According to HSE06, an oxygen vacancy close to the interface between SiO2 and the polar faces of 4H-SiC (model 3) (0.7 Å into the amorphous SiO2 from interface 1, the Si face, (0001), of 4H-SiC against SiO2, total charge 0, reaction: among the atoms of Si-Si + H2, a step that breaks H-H and forms Si-H and Si-H) (remark: one path at one site in one model; a more direct path may be much lower; not checked against measurements) has an energy of the transition state relative to the neutral site alone and H2 in the gas of 1.27 eV.